{"formula": "gallium(III) sulfide", "sg": "Imm2", "case": "N-for-S substitution (NS), 4d position, fractional coordinates 0, 0.33, 0.24", "xc": "r2SCAN with HSE06 band edges", "remark": "further charges may be stable", "ZPL (e⁻ capture at q = 0) [eV]": 1.94, "lattice relaxation energy for electron capture by the 0 charge state [eV]": 0.70, "avg. phonon energy (e⁻ capture at q = 0) [meV]": 31, "lower-bound estimate of the Huang–Rhys parameter S for electron trapping in charge state 0": 22.4, "classical electron capture barrier ΔEb (initial charge 0) [eV]": 0.55, "emission peak energy for radiative electron capture in charge state 0 [eV]": 1.24}
{"formula": "Sr2PO3N", "sg": "Pnma", "case": "electron trapped by its own lattice distortion", "xc": "r2SCAN", "remark": "no self-trapped carrier was found", "self-trapping energy [eV]": 0.00}